Calculated properties

With r²SCAN, we obtain for Ti6Ge5 (Ibam) (temperature: 1500, phases: crystal) a volume of the crystal at 1500 K, by ab initio dynamics of 16.78 Å³ per atom.